First-principles data

When beta-uranium disilicide is calculated with PBEsol+SOC, the mean density of states in a window of roughly ±0.2 eV centred on EF is 1.797 states/eV per atom, the highest spin magnetic moment among all atomic sites is 0.917 Bohr magnetons and the maximum on-site orbital magnetic moment (absolute value) is 1.343 Bohr magnetons. When a (1 0 0)-oriented GaAgBaGe2 surface (#119) (4.6 Å thin film) is calculated with GGA-PBEsol, the mean density of states in a window of roughly ±0.2 eV centred on EF is 0.561 states/eV per atom. When Ni2Ge (P-62m) is calculated with r²SCAN, the mean density of states in a window of roughly ±0.4 eV centred on EF is 0.426 states/eV per atom. We ran SOGGA on MgCdZn2Se3S (Cm) (remark: doubtful: it includes the strain energy of another functional's geometry) and found that its ΔEf is -0.74 eV atom⁻¹. When ReRb2Br6 (#225) is calculated with HISS (remark: not the ground state), the magnetic moment is 0.33 Bohr magnetons per atom. We ran r2SCAN+D3(BJ) on a 2D sheet of VTi3Te8 (#166) (1-layer) and found that its ΔEf is -0.62 eV atom⁻¹. We ran BEEF-vdW on Ga substituting for Ge in stannite Cu2ZnGeS4 (I-42m) (1 in 5) and found that its substitution energy is -0.80 eV. We ran HSE on a (0 0 1)-oriented Mo3VNb surface (#63) (8.8 Å thin film) and found that its calculated Eg is 0.00 eV. We ran r²SCAN on Sn3MgCa4 (#15) and found that its mean density of states in a window of roughly ±0.4 eV centred on EF is 0.613 states/eV per atom. When the (100) surface of MnNi3 (I4/mmm) (3.5 Å film) is calculated with BEEF-vdW (remark: not the ground state), the mean density of states in a window of roughly ±0.2 eV centred on EF is 1.218 states/eV per atom, the near-EF spin polarization is -65.73 % and the highest spin magnetic moment among all atomic sites is 3.907 Bohr magnetons. When the point defect O_N (site 1 of 2) in Al4N3P (#36) (1 of 18 replaced) is calculated with GGA-PBEsol, the substitution energy is -1.36 eV. We ran r²SCAN on the (101) surface of Rh5AgIn4 (P4/mmm) (9.4 Å film) and found that its E_surf is 1.91 J/m². When Zn12Sb5As3O24 (#1) is calculated with HSE, the calculated Eg is 4.50 eV. When Sn3VS6Se2 (#10) is calculated with r²SCAN, the mean density of states in a window of roughly ±0.4 eV centred on EF is 0.263 states/eV per atom, the near-EF spin polarization is 62.81 % and the highest spin magnetic moment among all atomic sites is 1.240 Bohr magnetons. When Ti3Mo (Imma) is calculated with PET-OMAD-S (machine-learned potential), the min. optical phonon freq. at Γ (imag. as negative) is -55.96 cm⁻¹. We ran GGA-PBEsol on the point defect Pt_Au (site 3 of 3) in Au2NiSc3 (#164) (8.33% Pt-doped) and found that its mean density of states in a window of roughly ±0.4 eV centred on EF is 0.765 states/eV per atom.